Within r²SCAN, the (01-12) face of magnesium (P6_3/mmc, hexagonal) (slab thickness 16.9 Å, relaxed 1×1 surface cell, interlayer spacing at the cut 0.63 Å, Mg at a depth of 1.16 Å from the outermost atom) is found to have a z − z_bulk (z along the outward surface normal) of 0.02 Å, a magnitude of the lateral shift from the unrelaxed bulk position of 0.01 Å and a closest Mg–Mg separation of 3.083 Å.
The (100) face of Cu-Sn compound Cu3Sn (Pmmn, orthorhombic) (D0a structure, axes b < c < a, 16.4 Å slab, relaxed in the 1×1 cell, cut between atomic planes 1.35 Å apart, with Cu and Sn outermost on one side and Cu on the other, on the side cut with Cu outermost, for the Cu atom 0.02 Å below the outermost atom) was studied in r²SCAN, where its z − z_bulk (z along the outward surface normal) equals -0.26 Å, its magnitude of the lateral shift from the unrelaxed bulk position equals 0.06 Å, its Bader charge equals -0.08 e and its closest Cu–Cu separation equals 2.5 Å.
The (100) face of Cu-Pd compound Cu3Pd (Pm-3m, cubic) (L12 structure, 18.4 Å slab, relaxed in the 1×1 cell, cut between atomic planes 1.84 Å apart, with Cu outermost on one side and Cu and Pd on the other, on the side cut with Cu outermost, for the Cu atom 1.78 Å below the outermost atom) was studied in r²SCAN, where its z − z_bulk (z along the outward surface normal) equals 0.02 Å, its magnitude of the lateral shift from the unrelaxed bulk position equals 0.00 Å, its Bader charge equals 0.14 e and its closest Cu–Cu separation equals 2.559 Å.
Within r²SCAN, the (10-10) surface of TaN (P-62m) (ε-phase structure, 18.0 Å slab, relaxed in the 1×1 cell, cut between atomic planes 1.50 Å apart, with Ta and N outermost on one side and Ta on the other, on the side cut with Ta outermost, for the N atom 0.12 Å below the outermost atom) (remark: r2SCAN probably overstates the clean faces' magnetism; may depend on the slab's thickness) is found to have a z − z_bulk (z along the outward surface normal) of -0.02 Å, a magnitude of the lateral shift from the unrelaxed bulk position of 0.01 Å, a Bader charge of -1.58 e, a nearest N–Ta separation of 2.069 Å and a site-resolved magnetic moment of 0.03 μ_B.
Within r²SCAN, the (311) face of ruthenium aluminide (Pm-3m, cubic) (16.2 Å slab cleaved between layers 0.45 Å apart to expose Ru and Al on opposite faces, positions optimized in the 1×1 cell, ruthenium lying 1.39 Å below the highest atom of the ruthenium face) (remark: r2SCAN probably overstates the clean faces' magnetism) is found to have a z − z_bulk (z along the outward surface normal) of 0.15 Å, a magnitude of the lateral shift from the unrelaxed bulk position of 0.14 Å, a Bader charge of -2.19 e, a nearest Ru–Al separation of 2.442 Å and a site-resolved magnetic moment of 0.00 μ_B.
Within GGA-PBEsol, the open step along [11-2] on the (111) surface of nickel disilicide (CaF2-type, unreconstructed vicinal (375), 9.5 Å wide terraces terminated by a complete Si-Ni-Si trilayer, monolayer-high step, lowest-energy edge (PBEsol, midpoint of the chemical potential range), 1 extra Si per period beyond the bulk and terrace composition, least coordinated atom Si (CN = 5), average for Ni sites with CN = 7 within 2.80 Å) is found to have an outward displacement from the bulk position normal to the vicinal surface of -0.03 Å, an average relative bond-length change Δd/d_bulk of -0.5 % and a mean energy of the filled d states (E_F set to zero) of -3.19 eV.
Within r²SCAN, the (111) face of Ru-Ti compound RuTi (Pm-3m, cubic) (Ru atom 2.49 Å below the topmost atom on the Ti-terminated face of a relaxed 15.9 Å thick (1×1) slab, opposite face Ru-terminated, cleaved between planes 0.89 Å apart) (remark: r2SCAN probably overstates the clean faces' magnetism) is found to have a z − z_bulk (z along the outward surface normal) of 0.01 Å, a magnitude of the lateral shift from the unrelaxed bulk position of 0.00 Å, a Bader charge of -1.36 e, a nearest Ru–Ti separation of 2.495 Å and a site-resolved magnetic moment of 0.00 μ_B.
The B step (close-packed, with a triangular microfacet) on the (111) surface of Ni (Fm-3m) (unreconstructed, one layer high, from the vicinal (553) surface with terraces 9.2 Å wide, for the Ni atom with 11 neighbours within 2.94 Å) was studied in GGA-PBEsol, where its outward displacement from the bulk position normal to the vicinal surface equals 0.04 Å, its average relative bond-length change Δd/d_bulk equals -0.1 %, its mean energy of the filled d states (E_F set to zero) equals -2.02 eV and its site-resolved magnetic moment equals 0.63 μ_B.
A kink in the step along [011] on the (100) surface of rhodium (Fm-3m, cubic) (Rh atom with coordination number 11 (cutoff 3.20 Å) on the unreconstructed (11 -2 1) vicinal surface, kink spacing 8.0 Å, terrace width 9.8 Å) was studied in GGA-PBEsol, where its outward displacement from the bulk position normal to the vicinal surface equals 0.02 Å, its average relative bond-length change Δd/d_bulk equals -0.7 % and its mean energy of the filled d states (E_F set to zero) equals -3.00 eV.
The open step along [11-2] on the (111) surface of platinum (Fm-3m, cubic) (stepped (465) face without reconstruction, monolayer steps, 13.8 Å terrace width, 6-coordinate Pt atom counting bonds up to 3.32 Å) was studied in GGA-PBEsol, where its outward displacement from the bulk position normal to the vicinal surface equals -0.21 Å, its average relative bond-length change Δd/d_bulk equals -3.7 % and its mean energy of the filled d states (E_F set to zero) equals -2.53 eV.
Within r²SCAN, the (010) face of titanium disilicide (Cmcm, orthorhombic) (C49 structure, axes a < c < b, 20.3 Å slab, relaxed in the 1×1 cell, cut between atomic planes 1.57 Å apart, with Si outermost on both sides, for the outermost Si atom) is found to have a z − z_bulk (z along the outward surface normal) of -0.15 Å, a magnitude of the lateral shift from the unrelaxed bulk position of 0.00 Å, a Bader charge of -0.73 e and a nearest Si–Ti separation of 2.551 Å.
The step along [1-10] on the (110) surface of Ir (Fm-3m) (unreconstructed, one layer high, from the vicinal (3 3 -1) surface with terraces 5.8 Å wide, for the Ir atom with 7 neighbours within 3.25 Å) was studied in GGA-PBEsol, where its outward displacement from the bulk position normal to the vicinal surface equals -0.16 Å, its average relative bond-length change Δd/d_bulk equals -2.4 % and its mean energy of the filled d states (E_F set to zero) equals -2.94 eV.
Within GGA-PBEsol, a kink in the A step (close-packed, with a square microfacet) on the (111) surface of aluminum (Fm-3m, cubic) (non-reconstructed (659) vicinal slab, 9.9 Å kink separation, 9.4 Å terrace width, mean for 7-coordinate aluminum atoms counting bonds up to 3.41 Å) is found to have an outward displacement from the bulk position normal to the vicinal surface of -0.06 Å and an average relative bond-length change Δd/d_bulk of -1.2 %.
The (111) face of Cu-Pd compound CuPd (Pm-3m, cubic) (Pd atom 2.46 Å below the topmost atom on the Cu-terminated face of a relaxed 15.5 Å thick (1×1) slab, opposite face Pd-terminated, cleaved between planes 0.86 Å apart) was studied in r²SCAN, where its z − z_bulk (z along the outward surface normal) equals -0.05 Å, its magnitude of the lateral shift from the unrelaxed bulk position equals 0.00 Å, its Bader charge equals -0.23 e and its nearest Pd–Cu separation equals 2.46 Å.
The (211) face of Cu-Be compound CuBe (Pm-3m, cubic) (Be site 0.03 Å under the highest surface atom, optimized 1×1 slab, 16.4 Å thick, cut between layers with spacing d = 1.09 Å, Cu + Be termination at both top and bottom) was studied in r²SCAN, where its z − z_bulk (z along the outward surface normal) equals -0.19 Å, its magnitude of the lateral shift from the unrelaxed bulk position equals 0.06 Å, its Bader charge equals 1.28 e and its nearest Be–Cu separation equals 2.182 Å.
The step along [010] on the (100) surface of tungsten (Im-3m, cubic) (stepped (701) face without reconstruction, monolayer steps, 11.1 Å terrace width, 11-coordinate W atom counting bonds up to 3.28 Å) was studied in GGA-PBEsol, where its outward displacement from the bulk position normal to the vicinal surface equals 0.02 Å, its average relative bond-length change Δd/d_bulk equals -0.9 % and its mean energy of the filled d states (E_F set to zero) equals -2.54 eV.